Relaxed structures from a DFT study of F on C's site at the Si core of the 90° Shockley partial in SiC (F-43m)

They can include metastable forms and reference structures, such as a clean host or a free molecule. Learned potentials proposed many of the starting structures, and made any amorphous part.

The defect in the dipole's cell (C287FSi288, charge -1), relaxed in r2SCAN:
576
Lattice="15.0888 -15.1411 0.0158 16.9147 15.1411 -0.0209 0 0 12.3218" pbc="T T T"
C 15.717 -12.929 0.015
Si 17.471 -12.29 0.022
C 12.057 -10.417 0.011
C 17.399 -10.401 0.013
Si 13.84 -9.779 0.011
Si 19.154 -9.747 0.011
C 8.443 -7.895 0.014
C 19.137 -7.871 0.006
Si 15.609 -7.254 0.006
C 20.925 -5.377 0.005
Si 22.698 -4.783 0.021
Si 6.601 -4.702 0.015
C 22.752 -2.897 0.022
C 27.846 -2.915 0.007
C 6.529 -2.808 0.016
Si 2.872 -2.2 0.015
Si 14.026 -2.189 -0.001
C 2.629 -0.312 0.046
C 14.297 -0.31 0.003
Si 0.824 0.319 0.012
Si 6.08 0.349 0.044
C 16.277 2.211 -0.004
C 27.272 2.156 0.006
C 5.88 2.25 -0.003
C 11.084 2.363 -0.002
Si 18.076 2.839 -0.007
Si 29.049 2.828 -0.004
Si 12.83 2.903 0.002
C 18.152 4.731 -0.001
C 23.549 4.675 0.028
C 12.872 4.773 0.001
Si 19.947 5.349 0.004
Si 25.352 5.323 0.003
Si 14.63 5.38 0
C 19.964 7.248 0.003
C 9.338 7.253 -0.006
C 14.636 7.258 0.004
Si 11.102 7.856 0.018
Si 16.398 7.886 -0.001
Si 21.753 7.88 0.008
C 11.08 9.72 0.046
C 16.36 9.774 -0.005
C 21.728 9.782 -0.001
Si 12.826 10.357 0.005
Si 18.123 10.406 -0.007
C 18.028 12.296 -0.014
Si 14.472 12.907 -0.016
Si 10.981 0.496 0.072
Si 23.544 2.751 0.064
Si 24.522 -2.322 0.169
C 25.058 -0.499 0.605
Si 8.948 0.574 1.081
C 26.593 -0.493 1.316
C 13.058 -12.936 1.549
C 20.039 -10.373 1.54
C 11.129 -7.892 1.547
C 16.492 -7.887 1.546
C 21.775 -7.876 1.539
Si 12.93 -7.254 1.546
Si 18.263 -7.252 1.546
Si 23.545 -7.287 1.549
C 12.963 -5.355 1.543
C 18.291 -5.37 1.542
C 7.538 -5.334 1.55
Si 20.065 -4.752 1.544
Si 9.371 -4.7 1.498
Si 14.769 -4.728 1.542
C 20.148 -2.868 1.537
C 9.397 -2.785 1.459
C 14.877 -2.838 1.541
Si 16.692 -2.204 1.534
Si 11.327 -2.137 1.536
C 22.172 -0.382 1.487
C 16.942 -0.32 1.521
Si 18.759 0.307 1.494
Si 30.181 0.311 1.514
C 3.276 2.222 1.544
C 13.64 2.221 1.544
C 18.959 2.195 1.526
C 8.453 2.342 1.469
Si 15.416 2.844 1.54
Si 20.791 2.798 1.531
Si 5.004 2.892 1.535
Si 10.209 2.973 1.531
C 15.492 4.735 1.54
C 20.843 4.7 1.542
C 26.245 4.66 1.539
C 10.219 4.82 1.533
Si 6.704 5.405 1.514
Si 11.991 5.388 1.542
Si 17.269 5.362 1.539
C 22.66 7.233 1.55
C 17.285 7.254 1.54
Si 13.747 7.876 1.546
Si 19.063 7.88 1.54
C 13.713 9.753 1.548
C 19.029 9.776 1.536
Si 15.461 10.395 1.536
Si 20.807 10.411 1.536
C 15.371 12.281 1.525
Si 17.11 12.928 1.526
C 16.895 14.82 1.525
Si 14.823 -12.298 1.555
C 14.742 -10.408 1.551
Si 11.133 -9.808 1.553
Si 16.512 -9.774 1.552
Si 7.54 -7.255 1.556
C 23.54 -5.439 1.557
Si 25.29 -4.835 1.624
C 3.808 -2.831 1.557
Si 21.922 -2.272 1.552
Si 26.965 -2.328 1.555
Si 5.588 -2.178 1.579
C 11.724 -0.293 1.595
Si 3.513 0.333 1.581
Si 13.47 0.324 1.562
Si 26.272 2.723 1.552
Si 22.65 5.315 1.566
C 11.989 7.252 1.555
C 25.263 -2.992 1.714
C 5.365 -0.27 1.651
C 24.385 2.104 1.656
Si 23.92 0.23 1.868
F 7.927 -0.949 2.364
Si 8.382 -2.401 2.982
C 29.283 -0.336 3.013
Si 21.339 0.266 3.017
Si 27.406 0.264 2.964
Si 7.599 2.952 3.041
C 7.587 4.813 3.047
C 15.725 -12.929 3.093
Si 17.48 -12.292 3.099
C 12.053 -10.425 3.09
C 17.401 -10.406 3.091
Si 13.838 -9.784 3.089
Si 19.158 -9.764 3.087
C 8.439 -7.899 3.098
C 13.823 -7.889 3.085
C 19.134 -7.89 3.085
Si 15.609 -7.257 3.085
Si 20.896 -7.272 3.082
Si 10.234 -7.241 3.086
C 15.644 -5.368 3.081
C 20.902 -5.414 3.084
C 10.251 -5.316 3.072
Si 22.668 -4.843 3.091
Si 6.585 -4.748 3.101
Si 12.078 -4.703 3.081
Si 17.429 -4.736 3.081
C 22.675 -3.017 3.088
C 6.529 -2.866 3.113
C 27.849 -2.9 3.102
C 12.16 -2.813 3.085
C 17.533 -2.849 3.076
Si 2.865 -2.206 3.094
Si 14.016 -2.186 3.081
Si 19.322 -2.224 3.074
C 2.638 -0.315 3.097
C 14.301 -0.31 3.096
C 19.547 -0.337 3.053
Si 0.837 0.32 3.077
Si 16.098 0.32 3.075
Si 10.636 0.434 3.064
C 16.282 2.208 3.074
C 21.658 2.152 3.095
C 27.247 2.161 3.066
C 5.852 2.34 3.087
C 11.005 2.302 3.074
Si 18.079 2.833 3.071
Si 29.038 2.817 3.062
Si 12.778 2.863 3.078
C 12.848 4.748 3.082
C 18.152 4.725 3.077
C 23.545 4.672 3.129
Si 19.945 5.341 3.082
Si 25.352 5.318 3.087
Si 9.346 5.415 3.075
Si 14.615 5.364 3.08
C 14.628 7.248 3.084
C 19.959 7.239 3.08
C 9.338 7.268 3.082
Si 11.108 7.854 3.101
Si 16.392 7.88 3.08
Si 21.747 7.865 3.086
C 11.091 9.707 3.129
C 16.356 9.769 3.077
C 21.715 9.763 3.078
Si 12.826 10.361 3.094
Si 18.119 10.401 3.075
C 18.023 12.291 3.068
Si 14.467 12.917 3.057
Si 6.15 0.503 3.246
Si 23.532 2.751 3.185
Si 24.356 -2.347 3.266
C 23.845 -0.513 3.731
C 22.306 -0.502 4.403
Si 8.383 0.565 4.396
C 26.737 -0.38 4.549
C 13.044 -12.94 4.624
Si 14.817 -12.303 4.63
C 14.739 -10.412 4.63
C 20.038 -10.365 4.636
Si 11.152 -9.784 4.631
Si 16.51 -9.777 4.63
C 11.139 -7.878 4.624
C 16.49 -7.89 4.626
C 21.778 -7.873 4.623
Si 7.539 -7.255 4.643
Si 18.261 -7.257 4.623
Si 23.547 -7.276 4.639
Si 12.935 -7.248 4.624
C 12.968 -5.354 4.617
C 18.286 -5.377 4.622
C 23.543 -5.421 4.644
C 7.533 -5.335 4.638
Si 20.059 -4.766 4.621
Si 9.343 -4.672 4.613
Si 14.772 -4.728 4.619
C 20.134 -2.892 4.618
C 3.794 -2.848 4.633
C 14.881 -2.842 4.615
C 9.337 -2.69 4.579
Si 21.905 -2.328 4.61
Si 26.96 -2.271 4.632
Si 5.562 -2.186 4.644
Si 16.693 -2.205 4.615
Si 11.285 -2.119 4.61
C 11.567 -0.262 4.629
C 16.937 -0.321 4.613
Si 3.466 0.326 4.641
Si 13.409 0.33 4.613
Si 18.738 0.311 4.598
Si 30.16 0.308 4.573
C 3.273 2.222 4.627
C 13.63 2.219 4.613
C 18.947 2.2 4.614
C 8.438 2.42 4.606
Si 15.413 2.841 4.611
Si 20.772 2.812 4.62
Si 26.342 2.803 4.638
Si 5 2.904 4.631
Si 10.195 2.952 4.613
C 15.489 4.732 4.619
C 20.835 4.711 4.627
C 26.281 4.706 4.623
C 10.221 4.811 4.617
Si 6.707 5.405 4.601
Si 11.988 5.386 4.625
Si 17.268 5.358 4.618
C 17.283 7.25 4.62
C 22.657 7.241 4.632
C 11.99 7.251 4.639
Si 13.748 7.872 4.627
Si 19.061 7.875 4.621
C 13.716 9.747 4.628
C 19.025 9.769 4.617
Si 15.461 10.397 4.617
Si 20.801 10.402 4.619
C 15.37 12.287 4.604
Si 17.111 12.93 4.605
C 16.896 14.822 4.587
Si 25.3 -4.823 4.684
C 25.278 -2.971 4.739
C 5.231 -0.3 4.675
C 24.56 2.139 4.741
Si 22.643 5.328 4.65
Si 24.99 0.258 4.953
Si 21.512 0.257 6.046
C 10.26 -5.318 6.142
C 12.172 -2.816 6.136
Si 14.019 -2.189 6.146
Si 19.334 -2.221 6.149
Si 8.298 -2.109 6.109
C 7.814 -0.269 6.063
C 14.286 -0.309 6.143
C 19.636 -0.339 6.097
C 29.366 -0.339 6.128
Si 16.083 0.322 6.141
Si 27.572 0.263 6.082
C 21.691 2.155 6.136
Si 7.583 2.967 6.135
Si 14.472 12.908 6.145
C 15.718 -12.929 6.172
Si 17.471 -12.291 6.175
C 12.057 -10.417 6.172
C 17.4 -10.401 6.171
Si 13.841 -9.779 6.171
Si 19.154 -9.745 6.167
C 8.442 -7.892 6.181
C 13.824 -7.885 6.166
C 19.138 -7.87 6.165
Si 15.609 -7.255 6.166
Si 20.906 -7.25 6.164
Si 10.237 -7.239 6.161
C 15.643 -5.365 6.162
C 20.926 -5.377 6.166
Si 22.698 -4.783 6.183
Si 6.596 -4.703 6.178
Si 12.083 -4.704 6.15
Si 17.43 -4.734 6.161
C 22.752 -2.897 6.183
C 27.846 -2.914 6.169
C 6.518 -2.811 6.178
C 17.537 -2.846 6.155
Si 2.873 -2.201 6.179
C 2.638 -0.311 6.188
Si 0.828 0.319 6.163
Si 6.071 0.361 6.201
Si 10.886 0.503 6.242
C 16.275 2.211 6.153
C 27.272 2.156 6.167
C 5.877 2.258 6.164
C 11.069 2.357 6.152
Si 18.075 2.839 6.151
Si 23.545 2.752 6.226
Si 29.049 2.828 6.156
Si 12.82 2.897 6.154
C 18.151 4.73 6.16
C 23.549 4.676 6.191
C 7.573 4.82 6.152
C 12.867 4.768 6.164
Si 19.946 5.349 6.165
Si 25.353 5.324 6.168
Si 9.343 5.405 6.156
Si 14.627 5.377 6.161
C 19.963 7.247 6.164
C 9.338 7.258 6.163
C 14.635 7.257 6.166
Si 11.104 7.859 6.181
Si 16.397 7.886 6.161
Si 21.752 7.879 6.169
C 11.081 9.722 6.209
C 16.36 9.774 6.158
C 21.726 9.781 6.161
Si 12.827 10.358 6.167
Si 18.123 10.406 6.157
C 18.028 12.296 6.151
Si 24.523 -2.322 6.331
C 25.059 -0.499 6.767
Si 8.817 0.523 7.378
C 26.593 -0.492 7.477
C 9.406 -2.728 7.605
C 22.173 -0.381 7.648
C 13.059 -12.937 7.709
Si 14.823 -12.298 7.713
C 14.743 -10.408 7.711
C 20.031 -10.364 7.701
Si 11.134 -9.804 7.712
Si 16.512 -9.774 7.711
C 11.129 -7.884 7.704
C 16.492 -7.886 7.706
C 21.771 -7.867 7.706
Si 12.93 -7.25 7.704
Si 18.263 -7.251 7.706
Si 23.543 -7.285 7.714
Si 7.544 -7.234 7.722
C 12.962 -5.35 7.698
C 18.291 -5.369 7.702
C 23.54 -5.437 7.721
C 7.548 -5.301 7.712
Si 20.064 -4.751 7.705
Si 9.363 -4.652 7.668
Si 14.769 -4.726 7.699
C 20.148 -2.867 7.698
C 3.822 -2.819 7.723
C 14.873 -2.835 7.694
Si 21.922 -2.27 7.713
Si 26.965 -2.328 7.716
Si 16.692 -2.203 7.691
Si 5.606 -2.14 7.739
Si 11.335 -2.141 7.67
C 11.749 -0.291 7.715
C 16.94 -0.318 7.674
Si 3.487 0.339 7.734
Si 13.495 0.33 7.699
Si 18.76 0.309 7.653
Si 30.183 0.311 7.673
C 3.263 2.226 7.703
C 13.647 2.223 7.697
C 18.961 2.198 7.685
C 8.45 2.339 7.651
Si 26.273 2.725 7.714
Si 15.422 2.848 7.697
Si 20.793 2.802 7.692
Si 4.986 2.904 7.69
Si 10.204 2.951 7.689
C 15.495 4.737 7.701
C 20.846 4.707 7.703
C 26.247 4.663 7.701
C 10.221 4.804 7.702
Si 22.654 5.325 7.729
Si 6.694 5.418 7.682
Si 11.989 5.383 7.704
Si 17.273 5.366 7.7
C 11.988 7.248 7.717
C 22.667 7.248 7.712
C 17.289 7.258 7.702
Si 13.746 7.874 7.708
Si 19.069 7.888 7.702
C 13.713 9.752 7.71
C 19.038 9.784 7.699
Si 15.461 10.395 7.699
Si 20.819 10.428 7.7
C 15.371 12.281 7.687
Si 17.111 12.929 7.688
C 16.899 14.821 7.68
Si 25.29 -4.834 7.786
C 5.321 -0.257 7.788
C 24.386 2.106 7.818
C 25.263 -2.991 7.876
Si 23.92 0.232 8.03
C 9.12 -0.269 9.084
Si 27.407 0.264 9.125
C 12.054 -10.424 9.249
Si 13.839 -9.782 9.249
Si 19.152 -9.761 9.25
C 13.823 -7.887 9.245
C 19.131 -7.887 9.247
Si 15.609 -7.255 9.245
Si 20.892 -7.266 9.245
Si 10.237 -7.23 9.243
C 15.643 -5.365 9.24
C 20.9 -5.409 9.246
C 10.256 -5.303 9.227
Si 12.08 -4.699 9.239
Si 17.429 -4.734 9.241
C 22.674 -3.015 9.249
C 12.166 -2.805 9.24
C 17.531 -2.846 9.235
Si 14.024 -2.185 9.239
Si 19.321 -2.222 9.234
Si 8.61 -2.092 9.186
C 14.312 -0.305 9.249
C 19.547 -0.334 9.213
C 29.285 -0.336 9.173
Si 0.83 0.321 9.238
Si 10.889 0.35 9.238
Si 16.109 0.323 9.233
Si 21.339 0.268 9.177
C 11.02 2.243 9.225
C 16.288 2.213 9.233
C 27.249 2.162 9.226
C 5.825 2.353 9.242
Si 18.085 2.839 9.231
Si 29.039 2.818 9.222
Si 12.793 2.856 9.236
Si 7.579 2.96 9.191
C 12.848 4.739 9.243
C 18.16 4.734 9.237
C 7.578 4.815 9.213
Si 25.354 5.325 9.248
Si 9.343 5.405 9.237
Si 14.618 5.362 9.241
Si 19.956 5.356 9.242
C 14.628 7.246 9.245
C 9.336 7.26 9.244
C 19.977 7.262 9.241
Si 16.394 7.881 9.242
Si 21.771 7.903 9.247
C 16.359 9.77 9.238
C 21.762 9.826 9.24
Si 18.123 10.405 9.237
C 18.026 12.294 9.229
Si 14.466 12.917 9.218
C 15.719 -12.928 9.255
Si 17.471 -12.289 9.261
C 17.397 -10.404 9.253
C 8.443 -7.887 9.258
Si 22.666 -4.841 9.253
Si 6.653 -4.635 9.258
C 27.849 -2.901 9.263
C 6.647 -2.669 9.259
Si 2.868 -2.2 9.256
C 2.627 -0.309 9.259
C 21.659 2.156 9.256
Si 23.534 2.755 9.346
C 23.547 4.679 9.29
Si 11.106 7.85 9.262
C 11.09 9.704 9.29
Si 12.825 10.359 9.255
Si 24.356 -2.346 9.428
Si 6.028 0.5 9.384
C 23.845 -0.513 9.892
Si 8.127 0.518 10.426
C 22.305 -0.501 10.564
C 26.737 -0.38 10.709
Si 30.16 0.308 10.735
C 8.438 2.334 10.721
C 13.043 -12.939 10.786
Si 14.816 -12.302 10.794
C 14.738 -10.411 10.792
C 20.031 -10.364 10.799
Si 11.153 -9.784 10.789
Si 16.508 -9.776 10.793
C 11.142 -7.879 10.78
C 16.488 -7.888 10.788
C 21.774 -7.871 10.784
Si 18.259 -7.255 10.786
Si 23.544 -7.277 10.798
Si 7.544 -7.235 10.798
Si 12.936 -7.247 10.784
C 12.969 -5.35 10.778
C 18.285 -5.375 10.783
C 23.542 -5.422 10.804
C 7.55 -5.304 10.796
Si 20.057 -4.763 10.783
Si 25.299 -4.824 10.844
Si 9.367 -4.661 10.781
Si 14.773 -4.726 10.781
C 20.133 -2.89 10.779
C 3.809 -2.835 10.79
C 14.881 -2.838 10.779
C 9.412 -2.735 10.78
Si 21.904 -2.327 10.77
Si 26.96 -2.272 10.793
Si 16.693 -2.202 10.778
Si 5.581 -2.144 10.799
Si 11.312 -2.147 10.799
C 11.645 -0.276 10.811
C 16.939 -0.317 10.776
Si 3.434 0.33 10.819
Si 13.463 0.335 10.792
Si 18.74 0.314 10.76
C 3.259 2.225 10.791
C 13.643 2.223 10.778
C 18.949 2.204 10.775
Si 15.424 2.846 10.775
Si 20.774 2.816 10.78
Si 26.343 2.804 10.798
Si 4.986 2.905 10.794
Si 10.197 2.906 10.767
C 15.495 4.736 10.78
C 20.839 4.717 10.787
C 26.282 4.706 10.782
C 10.217 4.776 10.77
Si 22.647 5.337 10.81
Si 6.698 5.409 10.76
Si 11.985 5.373 10.786
Si 17.274 5.363 10.779
C 11.986 7.241 10.798
C 17.289 7.255 10.78
C 22.664 7.255 10.792
Si 13.746 7.868 10.787
Si 19.068 7.884 10.781
C 13.715 9.744 10.788
C 19.036 9.778 10.776
Si 15.46 10.396 10.777
Si 20.815 10.42 10.778
C 15.369 12.286 10.764
Si 17.11 12.93 10.766
C 16.894 14.823 10.752
C 25.278 -2.971 10.9
C 5.18 -0.284 10.861
C 24.56 2.139 10.901
Si 24.991 0.258 11.114
C 7.86 -0.271 12.124
Si 21.512 0.257 12.207
Si 27.571 0.262 12.243
C 13.823 -7.884 12.327
Si 10.242 -7.251 12.321
Si 20.905 -7.251 12.325
C 15.643 -5.364 12.324
C 10.273 -5.346 12.303
Si 12.087 -4.711 12.32
Si 17.43 -4.733 12.323
C 12.183 -2.82 12.322
C 17.537 -2.845 12.318
Si 19.333 -2.22 12.311
Si 8.329 -2.133 12.255
C 19.635 -0.338 12.259
C 29.365 -0.339 12.29
Si 16.089 0.321 12.312
C 21.69 2.155 12.297
Si 7.586 2.946 12.272
C 7.577 4.803 12.29
Si 9.342 5.397 12.307
